{"compound": "ZnO", "system": "[112̄0]–[11̄00] shear strain: +2.25%", "method": "PBEsol", "electron effective mass [m_e]": 0.14, "measured": "unstrained ZnO (P63mc): electron mass = 0.27 m_e (mean value)"}
{"compound": "monoclinic PdCo₄", "space_group": "C2/m", "method": "r2SCAN", "volume [Å³/atom]": 11.7}